Relaxed structures from a DFT study of these cases:
- C on O's site with added H near the interface of amorphous HfO2 on amorphous In3GaZn2O8
- C on O's site near the interface of amorphous HfO2 on amorphous In3GaZn2O8

They can include metastable forms and reference structures, such as a clean host or a free molecule. Learned potentials proposed many of the starting structures, and made any amorphous part.

A periodic cell (CGa10HHf40In30O159Zn20, charge +3), relaxed in r2SCAN:
261
Lattice="11 0 0 0 11 0 0 0 26.6804" pbc="T T T"
O 4.412 5.74 0.348
In 1.761 9.243 0.261
O 5.091 0.015 0.524
Ga 0.877 4.077 0.735
O 3.51 8.263 0.748
In 9.673 1.827 0.931
O 10.542 5.381 0.909
Zn 5.06 1.882 1.066
O 0.456 7.77 1.137
O 7.038 5.313 1.428
Zn 6.95 7.404 1.431
O 7.447 9.638 1.479
O 8.902 7.341 1.627
In 9.655 9.392 1.778
O 0.626 2.614 1.92
O 0.741 10.199 1.911
In 1.913 0.943 1.968
O 1.991 5.066 1.954
In 4.891 9.515 1.96
In 3.687 6.523 2.109
Zn 7.236 0.44 2.17
In 8.918 5.243 2.317
O 9.266 0.403 2.446
O 3.592 2.154 2.431
Zn 5.916 4.141 2.417
Ga 0.773 6.442 2.412
O 6.435 2.293 2.459
O 9.186 3.188 2.761
O 5.417 7.622 2.771
O 3.158 10.411 2.967
Zn 3.039 3.811 3.246
O 2.142 7.309 3.366
O 4.617 5.035 3.489
O 5.813 10.735 3.526
O 10.556 5.87 3.662
In 1.58 9.237 3.715
Zn 4.269 0.874 3.828
Zn 7.752 2.43 3.878
O 10.323 9.095 3.904
In 0.016 3.388 3.967
O 7.955 5.62 4.237
O 0.731 1.265 4.256
In 9.98 0.136 4.46
In 5.812 6.599 4.633
In 9.282 7.369 4.597
O 1.867 3.96 4.748
O 8.043 0.697 4.863
O 7.339 8.092 4.874
In 6.673 9.94 5.259
O 3.558 1.305 5.534
O 7.071 3.105 5.597
O 9.838 3.644 5.681
O 3.885 6.984 5.749
Ga 8.133 4.637 5.828
O 1.894 9.441 5.824
In 2.607 5.342 6.085
In 1.585 1.007 6.173
O 6.359 5.514 6.315
O 10.628 0.073 6.538
O 10.057 7.796 6.49
O 4.841 9.71 6.464
Ga 3.388 8.54 6.593
Zn 5.483 3.625 6.699
In 7.701 1.442 6.808
Ga 4.378 0.44 6.937
Zn 0.249 9.218 6.93
O 7.484 10.384 7.139
O 3.741 4.127 7.322
O 1.068 5.608 7.441
O 5.669 1.605 7.46
O 8.848 5.201 7.539
In 10.73 3.998 7.616
O 0.871 2.212 7.879
Ga 9.298 6.973 7.896
O 2.866 0.309 7.989
Zn 6.353 6.153 8.087
O 8.97 2.292 8.163
O 2.938 8.204 8.372
O 7.662 7.513 8.506
In 10.327 0.707 8.611
O 6.242 4.035 8.605
In 7.062 9.451 8.93
O 0.378 9.805 8.887
Zn 2.379 1.967 9.046
Zn 1.52 6.793 8.96
In 4.247 4.554 9.314
O 10.512 7.169 9.336
Zn 5.77 1.889 9.399
In 8.158 3.908 9.406
In 2.37 9.94 9.614
O 8.917 10.174 9.641
O 10.212 4.379 9.802
O 5.346 6.326 9.753
O 3.99 2.545 9.948
O 6.284 0.1 10.034
O 2.687 5.669 10.139
Ga 10.205 8.911 10.188
O 10.103 1.316 10.633
O 7.249 2.489 10.644
O 1.966 0.818 10.655
In 3.941 7.607 10.662
Ga 9.825 6.031 10.84
O 1.844 8.085 10.804
O 6.157 8.68 10.779
In 8.179 0.634 11.097
O 8.091 5.262 11.072
O 3.805 9.749 11.128
O 8.984 7.76 11.246
In 6.909 6.88 11.362
In 1.674 4.478 11.532
Ga 5.499 10.286 11.597
Zn 0.526 0.343 11.832
In 10.449 3.019 11.835
In 3.43 1.787 11.933
O 10.802 9.556 11.892
Zn 6.258 2.975 12.188
O 0.084 5.871 12.191
O 3.645 3.919 12.288
O 5.421 1.191 12.39
O 4.934 6.843 12.5
O 7.705 10.43 12.733
In 1.271 8.155 12.787
In 9.06 8.794 13.088
O 10.762 1.288 13.284
O 7.874 2.093 13.301
C 8.733 3.077 13.253
Ga 4.113 5.352 13.303
O 6.048 4.374 13.483
H 6.837 4.938 13.467
O 2.517 0.963 13.576
O 2.37 6.355 13.568
O 5.211 9.974 13.569
O 7.508 7.441 13.676
Zn 5.704 8.105 13.887
O 0.879 3.855 14.01
O 8.751 3.961 14.136
O 10.612 7.747 14.054
Hf 6.444 0.511 14.279
Zn 3.364 10.384 14.331
Hf 0.265 5.734 14.357
O 2.299 8.748 14.622
Hf 1.123 1.99 14.76
Zn 9.846 0.529 14.885
O 5.153 1.992 15.051
O 4.244 5.33 15.161
O 8.128 0.116 15.379
Zn 8.137 6.725 15.379
Hf 3.138 7.08 15.514
O 0.578 10.936 15.485
O 4.931 8.057 15.643
Hf 5.712 3.896 15.736
O 9.75 5.658 15.673
O 10.358 2.291 15.766
O 1.439 6.023 16.018
O 2.469 2.414 16.223
O 5.866 10.848 16.185
O 7.422 2.675 16.302
O 6.955 5.372 16.285
O 3.155 10.713 16.303
Hf 9.191 3.79 16.403
Hf 1.416 9.747 16.764
Hf 4.343 1.232 16.864
O 7.684 7.932 16.922
Hf 5.846 8.969 17.203
Hf 7.791 0.873 17.31
O 4.718 3.412 17.339
O 2.587 7.893 17.386
O 10.828 8.215 17.389
O 0.128 4.171 17.576
O 9.523 10.675 17.665
Hf 1.972 3.324 17.922
Hf 0.83 6.508 17.915
O 8.655 4.664 18.142
O 5.961 1.267 18.34
O 9.179 2.074 18.277
Hf 7.097 6.009 18.284
Hf 9.065 8.781 18.307
O 5.361 7.395 18.393
O 4.541 9.904 18.533
O 7.253 10.004 18.489
O 1.308 10.673 18.518
O 3.361 1.899 18.676
O 2.255 5.141 18.803
O 0.852 2.138 19.098
Hf 10.469 0.559 19.265
O 6.02 4.816 19.309
Hf 10.052 3.676 19.423
O 8.352 7.169 19.438
Hf 3.701 8.147 19.444
Hf 5.261 3.011 19.466
O 10.704 5.865 19.548
O 1.537 7.652 19.724
O 10.047 9.434 19.976
Hf 5.932 10.726 20.042
Hf 2.52 0.672 20.112
O 6.834 2.429 20.521
O 4.528 1.03 20.733
O 9.826 1.945 20.719
O 8.711 4.509 20.695
O 3.668 6.577 20.718
O 2.732 9.693 20.736
Hf 1.563 5.721 20.752
O 5.112 9.04 20.916
O 0.641 0.172 21.017
O 0.5 3.969 21.045
Hf 9.309 6.345 21.142
O 4.312 3.697 21.155
Hf 0.721 9.06 21.209
O 7.392 10.651 21.354
O 2.31 1.921 21.721
O 0.141 6.959 21.896
Hf 7.536 3.465 22.002
Hf 0.318 2.122 22.109
O 8.053 7.613 22.079
Hf 4.455 5.485 22.268
O 6.461 5.189 22.391
O 2.301 5.61 22.607
Hf 3.931 9.126 22.615
Hf 4.177 2.142 22.663
Hf 8.239 9.525 22.662
O 1.989 8.553 22.828
O 10.255 9.391 22.79
O 4.236 0.021 23.118
O 8.909 5.359 23.07
O 6.227 2.346 23.256
O 8.946 2.598 23.282
O 4.839 7.371 23.297
O 0.631 0.66 23.728
O 4.08 4.033 23.65
O 0.479 3.243 23.821
Hf 7.308 6.58 23.81
Hf 1.39 6.871 23.873
O 7.318 8.636 24.267
O 8.649 10.91 24.259
Hf 9.766 4.197 24.546
O 3.24 1.813 24.555
Hf 7.554 1.697 24.687
Hf 10.539 10.239 24.697
O 6.168 0.173 24.929
O 10.971 5.896 24.921
O 3.762 9.19 24.871
O 5.797 5.787 24.993
O 2.839 6.302 25.098
O 0.617 8.491 25.25
Hf 4.162 0.11 25.266
Hf 1.217 1.883 25.269
O 8.089 3.498 25.498
O 8.447 6.254 25.5
Hf 3.898 4.318 25.617
Hf 4.535 7.377 25.599
Hf 7.323 9.873 26.07
O 10.882 0.553 26.205
O 10.646 3.116 26.199
O 9.328 9.135 26.227
O 5.337 3.146 26.348
O 2.22 3.484 26.296
Zn 6.806 4.684 26.302
Hf 10.073 7.099 26.366
O 2.421 0.303 26.519
O 6.079 8.287 26.563
O 7.955 0.949 26.658

A periodic cell (CGa10HHf40In30O159Zn20, charge +3), relaxed in r2SCAN:
261
Lattice="11 0 0 0 11 0 0 0 26.6804" pbc="T T T"
O 4.4 5.738 0.347
In 1.753 9.24 0.25
O 5.076 0.022 0.524
Ga 0.874 4.075 0.727
O 3.5 8.262 0.747
In 9.667 1.827 0.918
O 10.539 5.382 0.906
Zn 5.045 1.888 1.062
O 0.445 7.772 1.134
O 7.026 5.314 1.42
Zn 6.942 7.405 1.428
O 7.44 9.637 1.473
O 8.893 7.342 1.64
In 9.65 9.394 1.767
O 0.618 2.613 1.914
O 0.736 10.201 1.903
In 1.909 0.944 1.954
O 1.98 5.06 1.959
In 4.882 9.516 1.953
Zn 7.226 0.447 2.148
In 3.676 6.524 2.106
In 8.906 5.24 2.306
O 9.258 0.405 2.435
O 3.58 2.16 2.432
Zn 5.9 4.147 2.41
Ga 0.761 6.44 2.406
O 6.421 2.298 2.456
O 9.175 3.188 2.753
O 5.407 7.624 2.771
O 3.151 10.415 2.967
Zn 3.027 3.814 3.258
O 2.129 7.306 3.363
O 4.606 5.038 3.494
O 5.806 10.738 3.518
O 10.543 5.864 3.656
In 1.573 9.237 3.704
Zn 4.263 0.879 3.825
Zn 7.737 2.438 3.872
O 10.316 9.102 3.897
In 0.012 3.395 3.95
O 7.931 5.623 4.226
O 0.722 1.274 4.25
In 9.971 0.145 4.444
In 5.8 6.602 4.634
In 9.268 7.374 4.569
O 1.858 3.964 4.768
O 8.031 0.702 4.852
O 7.33 8.093 4.879
In 6.659 9.941 5.25
O 3.556 1.325 5.533
O 7.042 3.115 5.598
O 9.814 3.647 5.652
Ga 8.106 4.646 5.815
O 3.876 6.996 5.752
O 1.888 9.448 5.816
In 2.615 5.346 6.1
In 1.581 1.008 6.16
O 6.348 5.535 6.335
O 10.621 0.074 6.523
O 10.049 7.797 6.467
O 4.83 9.729 6.463
Ga 3.381 8.553 6.594
Zn 5.465 3.651 6.731
In 7.672 1.438 6.788
Ga 4.369 0.459 6.94
Zn 0.242 9.219 6.911
O 7.475 10.383 7.135
O 3.74 4.177 7.387
O 1.058 5.615 7.443
O 5.657 1.626 7.475
O 8.847 5.201 7.519
In 10.726 4.008 7.559
O 0.853 2.228 7.864
Ga 9.281 6.981 7.866
O 2.848 0.317 7.979
O 8.965 2.286 8.124
Zn 6.319 6.163 8.124
O 2.935 8.208 8.377
O 7.66 7.505 8.518
In 10.318 0.702 8.587
O 6.232 4.076 8.627
In 7.073 9.46 8.937
O 0.376 9.812 8.869
Zn 2.351 1.975 9.04
Zn 1.531 6.794 8.954
In 8.144 3.852 9.34
O 10.514 7.197 9.307
Zn 5.757 1.886 9.423
In 4.228 4.56 9.409
In 2.367 9.95 9.614
O 8.92 10.194 9.649
O 10.108 4.44 9.793
O 5.371 6.319 9.846
O 3.973 2.527 9.923
O 6.31 0.121 10.033
O 2.679 5.729 10.191
Ga 10.209 8.936 10.173
O 10.115 1.352 10.593
O 1.962 0.822 10.654
O 7.231 2.533 10.657
In 3.904 7.606 10.691
Ga 9.861 6.084 10.783
O 1.789 8.127 10.823
O 6.156 8.709 10.768
In 8.198 0.69 11.119
O 3.812 9.746 11.121
O 8.022 5.248 11.209
O 8.954 7.73 11.22
In 6.866 6.96 11.492
Ga 5.509 10.305 11.594
In 10.644 3.078 11.703
Zn 0.513 0.363 11.823
In 3.45 1.813 11.914
In 1.809 4.718 11.87
O 10.752 9.581 11.888
H 8.113 4.75 12.039
O 3.782 3.955 12.198
O 10.881 5.778 12.248
Zn 6.302 2.962 12.284
O 5.443 1.18 12.382
O 4.914 6.875 12.553
O 7.689 10.43 12.704
In 1.246 8.224 12.824
In 9.047 8.821 13.086
O 8.018 2.071 13.231
C 8.887 3.055 13.168
O 10.796 1.324 13.277
Ga 4.551 5.199 13.294
O 2.187 6.356 13.483
O 2.554 0.989 13.56
O 6.169 4.315 13.57
O 5.213 9.982 13.576
O 7.482 7.492 13.663
O 0.97 3.888 14.035
Zn 5.675 8.139 13.952
O 9.002 3.877 14.108
O 10.573 7.769 14.058
Hf 6.467 0.496 14.28
Zn 3.376 10.408 14.332
Hf 0.143 5.728 14.362
O 2.334 8.751 14.585
Hf 1.161 2.009 14.744
Zn 9.889 0.534 14.885
O 5.168 1.942 15.04
O 4.209 5.292 15.11
O 8.164 0.096 15.354
Zn 8.05 6.693 15.36
Hf 3.089 7.003 15.418
O 0.614 10.899 15.45
Hf 5.782 3.875 15.667
O 9.672 5.66 15.712
O 4.88 8.012 15.668
O 10.43 2.268 15.795
O 1.381 6.028 15.986
O 2.495 2.398 16.227
O 7.461 2.649 16.244
O 5.905 10.824 16.185
O 6.907 5.387 16.321
O 3.182 10.704 16.3
Hf 9.222 3.747 16.417
Hf 1.451 9.728 16.75
Hf 4.368 1.24 16.856
O 7.667 7.933 16.906
Hf 5.826 8.944 17.198
Hf 7.798 0.835 17.292
O 4.775 3.381 17.307
O 2.578 7.85 17.34
O 10.827 8.209 17.383
O 0.121 4.163 17.576
O 9.521 10.658 17.652
Hf 1.968 3.309 17.914
Hf 0.835 6.512 17.9
O 8.632 4.625 18.146
O 5.976 1.251 18.332
O 9.184 2.059 18.254
Hf 7.082 5.988 18.3
Hf 9.06 8.761 18.29
O 5.365 7.386 18.415
O 4.533 9.89 18.533
O 7.253 9.988 18.488
O 1.315 10.661 18.503
O 3.37 1.908 18.676
O 2.254 5.124 18.792
O 0.855 2.122 19.091
Hf 10.473 0.543 19.249
O 6.008 4.814 19.345
Hf 5.261 3 19.445
Hf 10.044 3.664 19.421
O 8.356 7.156 19.43
Hf 3.7 8.133 19.439
O 10.705 5.857 19.542
O 1.54 7.646 19.71
O 10.048 9.423 19.962
Hf 5.934 10.712 20.033
Hf 2.523 0.662 20.096
O 6.833 2.415 20.509
O 4.528 1.016 20.724
O 9.825 1.93 20.703
O 8.715 4.502 20.703
Hf 1.56 5.709 20.738
O 3.659 6.564 20.712
O 2.73 9.683 20.731
O 5.109 9.028 20.914
O 0.642 0.161 21.004
O 0.5 3.956 21.037
Hf 9.31 6.342 21.135
O 4.313 3.681 21.15
Hf 0.719 9.052 21.197
O 7.386 10.646 21.354
O 2.309 1.908 21.71
O 0.141 6.954 21.887
Hf 7.521 3.455 21.989
Hf 0.318 2.109 22.093
O 8.046 7.607 22.072
Hf 4.451 5.47 22.255
O 6.457 5.181 22.392
O 2.294 5.598 22.598
Hf 3.927 9.118 22.608
Hf 4.173 2.132 22.651
Hf 8.234 9.517 22.656
O 1.984 8.546 22.822
O 10.25 9.386 22.781
O 4.234 0.012 23.114
O 8.909 5.365 23.072
O 6.22 2.337 23.251
O 8.935 2.593 23.271
O 4.83 7.362 23.294
O 4.075 4.026 23.644
O 0.629 0.651 23.718
O 0.471 3.232 23.809
Hf 7.303 6.574 23.804
Hf 1.386 6.862 23.86
O 7.313 8.63 24.263
O 8.643 10.904 24.255
O 3.233 1.806 24.547
Hf 9.762 4.189 24.532
Hf 7.548 1.692 24.679
Hf 10.535 10.234 24.686
O 6.163 0.167 24.928
O 10.965 5.891 24.915
O 3.753 9.185 24.87
O 5.792 5.783 24.993
O 2.833 6.296 25.092
O 0.609 8.484 25.243
Hf 4.156 0.105 25.26
Hf 1.212 1.88 25.258
O 8.089 3.491 25.494
O 8.438 6.256 25.503
Hf 3.894 4.316 25.609
Hf 4.527 7.372 25.593
Hf 7.319 9.866 26.062
O 10.873 0.552 26.194
O 10.645 3.118 26.191
O 9.323 9.13 26.223
O 5.333 3.146 26.343
O 2.217 3.479 26.291
Zn 6.805 4.68 26.295
Hf 10.07 7.093 26.357
O 2.412 0.3 26.513
O 6.068 8.287 26.561
O 7.947 0.946 26.655

A periodic cell (CGa10HHf40In30O159Zn20, charge +3), relaxed in r2SCAN:
261
Lattice="11 0 0 0 11 0 0 0 26.6804" pbc="T T T"
O 4.388 5.735 0.344
In 1.742 9.245 0.252
O 5.08 0.001 0.506
Ga 0.86 4.078 0.724
O 3.49 8.261 0.741
In 9.65 1.829 0.924
O 10.526 5.386 0.9
Zn 5.07 1.871 1.054
O 0.43 7.777 1.13
O 7.017 5.306 1.432
Zn 6.932 7.4 1.429
O 7.428 9.645 1.48
O 8.881 7.342 1.621
In 9.642 9.392 1.773
O 0.615 2.612 1.909
O 1.974 5.062 1.948
O 0.731 10.204 1.902
In 1.907 0.945 1.959
In 4.879 9.513 1.959
In 3.674 6.519 2.11
Zn 7.229 0.425 2.221
In 8.903 5.242 2.312
O 9.257 0.402 2.443
O 3.591 2.152 2.42
Zn 5.906 4.13 2.432
Ga 0.756 6.443 2.399
O 6.426 2.283 2.466
O 9.175 3.186 2.752
O 5.403 7.618 2.769
O 3.15 10.414 2.959
Zn 3.028 3.805 3.237
O 2.125 7.31 3.352
O 4.604 5.032 3.492
O 5.8 10.72 3.542
O 10.542 5.867 3.651
In 1.571 9.239 3.705
Zn 4.262 0.875 3.829
Zn 7.75 2.438 3.885
O 10.313 9.095 3.894
In 0.014 3.384 3.955
O 7.941 5.613 4.234
O 0.729 1.261 4.253
In 9.976 0.135 4.459
In 5.807 6.595 4.636
In 9.277 7.366 4.591
O 1.865 3.956 4.746
O 8.035 0.692 4.86
O 7.335 8.09 4.861
In 6.667 9.93 5.281
O 3.566 1.308 5.541
O 7.057 3.103 5.604
O 9.824 3.625 5.661
O 3.881 6.987 5.732
Ga 8.119 4.636 5.829
O 1.895 9.445 5.81
In 2.624 5.332 6.084
In 1.592 0.992 6.17
O 6.356 5.519 6.329
O 10.633 0.056 6.53
O 10.07 7.782 6.477
O 4.837 9.709 6.472
Ga 3.382 8.537 6.587
Zn 5.478 3.626 6.729
In 7.69 1.435 6.808
Zn 0.261 9.201 6.925
Ga 4.381 0.442 6.951
O 7.501 10.378 7.154
O 3.747 4.152 7.36
O 1.065 5.595 7.416
O 5.671 1.602 7.483
O 8.856 5.191 7.526
In 10.742 3.979 7.578
O 0.879 2.195 7.88
Ga 9.305 6.965 7.883
O 2.859 0.296 7.983
Zn 6.356 6.16 8.107
O 8.975 2.271 8.156
O 2.898 8.181 8.352
O 7.676 7.523 8.478
In 10.328 0.68 8.596
O 6.242 4.031 8.622
Zn 1.509 6.763 8.936
O 0.381 9.786 8.885
In 7.118 9.455 8.966
Zn 2.38 1.945 9.067
O 10.515 7.156 9.327
Zn 5.804 1.907 9.434
In 8.171 3.893 9.379
In 4.258 4.551 9.367
In 2.373 9.923 9.603
O 10.238 4.364 9.741
O 8.955 10.192 9.69
O 5.371 6.347 9.782
O 4.005 2.528 9.933
O 6.334 0.121 10.047
O 2.709 5.718 10.159
Ga 10.242 8.908 10.22
O 10.192 1.309 10.618
O 2.048 0.792 10.691
O 7.295 2.499 10.668
In 3.901 7.553 10.671
Ga 9.821 6.021 10.802
O 1.795 8.11 10.834
O 6.342 8.718 10.863
O 8.098 5.279 10.985
O 3.889 9.662 11.007
In 8.252 0.681 11.142
O 9.045 7.76 11.277
In 6.941 6.868 11.428
In 10.821 3.091 11.51
Ga 5.529 10.273 11.552
Zn 0.589 0.362 11.866
In 3.537 1.84 11.943
In 1.884 4.751 11.86
O 10.796 9.598 11.944
O 3.828 3.954 12.22
O 10.952 5.781 12.225
Zn 6.582 3.035 12.337
O 5.546 1.203 12.434
O 4.963 6.815 12.513
In 1.215 8.176 12.819
O 7.844 10.559 12.859
C 9.242 3.247 13.098
In 9.058 8.819 13.109
O 8.341 2.327 13.229
O 10.939 1.373 13.327
Ga 4.641 5.164 13.301
O 2.651 0.899 13.547
O 2.169 6.336 13.501
O 5.211 9.896 13.482
O 6.234 4.296 13.662
O 7.514 7.493 13.698
Zn 5.689 8.057 13.922
O 9.425 4.06 14.076
O 10.56 7.695 14.081
O 1.247 3.813 14.199
Hf 6.349 0.431 14.292
Hf 0.044 5.699 14.332
Zn 3.429 10.283 14.323
O 2.281 8.738 14.604
Zn 9.675 0.746 14.71
H 2.069 4.059 14.653
Hf 1.244 1.545 14.934
O 5.204 1.963 15.096
O 4.155 5.241 15.091
O 8.028 0.245 15.444
Zn 8.046 6.708 15.397
Hf 3.039 6.966 15.4
O 0.321 10.726 15.419
O 4.831 7.975 15.627
Hf 5.8 3.905 15.718
O 10.493 2.246 15.827
O 9.684 5.73 15.826
O 1.337 5.98 15.97
O 5.605 10.697 16.067
O 2.5 2.553 16.217
O 2.839 10.967 16.164
O 7.511 2.777 16.283
Hf 9.312 3.765 16.435
O 6.811 5.49 16.356
Hf 4.294 1.264 16.839
Hf 1.315 9.663 16.751
O 7.636 7.968 16.917
Hf 5.778 8.918 17.17
O 4.754 3.387 17.337
O 2.486 7.874 17.299
Hf 7.8 0.945 17.352
O 10.755 8.223 17.393
O 0.11 4.191 17.617
O 9.459 10.701 17.709
Hf 1.965 3.347 17.94
Hf 0.748 6.489 17.871
O 8.617 4.657 18.144
O 5.939 1.254 18.274
O 9.198 2.114 18.267
Hf 7.06 5.995 18.328
Hf 8.99 8.798 18.314
O 5.295 7.391 18.403
O 7.175 10.012 18.448
O 4.435 9.911 18.466
O 1.255 10.644 18.485
O 3.336 1.909 18.663
O 2.221 5.179 18.779
O 0.848 2.123 19.094
Hf 10.454 0.563 19.271
Hf 5.239 3.001 19.443
O 5.979 4.821 19.368
Hf 3.634 8.15 19.416
Hf 10.02 3.702 19.455
O 8.312 7.192 19.451
O 10.662 5.875 19.553
O 1.489 7.668 19.696
O 10.007 9.441 19.982
Hf 5.883 10.697 20.006
Hf 2.491 0.667 20.085
O 6.83 2.414 20.475
O 4.506 1.028 20.697
O 9.805 1.957 20.72
O 8.676 4.532 20.71
Hf 1.53 5.751 20.737
O 3.615 6.588 20.711
O 2.692 9.694 20.723
O 5.059 9.03 20.868
O 0.618 0.174 21.009
O 0.492 3.977 21.032
O 4.291 3.685 21.143
Hf 9.275 6.372 21.156
Hf 0.683 9.064 21.2
O 7.335 10.636 21.325
O 2.291 1.913 21.699
O 0.114 6.975 21.89
Hf 7.486 3.458 21.979
Hf 0.308 2.127 22.101
O 8.005 7.632 22.078
Hf 4.425 5.479 22.245
O 6.432 5.187 22.394
Hf 4.15 2.136 22.647
O 2.269 5.614 22.596
Hf 3.901 9.115 22.598
Hf 8.2 9.544 22.658
O 1.961 8.555 22.82
O 10.217 9.398 22.784
O 4.212 0.011 23.095
O 8.889 5.397 23.076
O 6.194 2.34 23.232
O 8.9 2.622 23.269
O 4.822 7.368 23.277
O 4.052 4.034 23.635
O 0.604 0.665 23.717
O 0.448 3.246 23.809
Hf 7.273 6.593 23.808
Hf 1.369 6.873 23.871
O 8.622 10.932 24.244
O 7.287 8.653 24.265
O 3.213 1.806 24.533
Hf 9.736 4.205 24.535
Hf 7.523 1.71 24.684
Hf 10.507 10.245 24.69
O 6.141 0.184 24.916
O 10.944 5.902 24.916
O 3.74 9.185 24.857
O 5.768 5.788 24.992
O 2.818 6.304 25.09
Hf 4.138 0.106 25.25
O 0.59 8.497 25.242
Hf 1.193 1.885 25.261
O 8.068 3.508 25.497
O 8.413 6.267 25.503
Hf 3.887 4.316 25.606
Hf 4.51 7.379 25.602
Hf 7.29 9.889 26.076
O 10.862 0.556 26.197
O 10.625 3.12 26.189
O 9.298 9.145 26.22
O 5.323 3.133 26.326
O 2.202 3.487 26.28
Zn 6.785 4.694 26.303
Hf 10.045 7.105 26.359
O 2.404 0.306 26.507
O 7.935 0.956 26.644
O 6.059 8.285 26.563
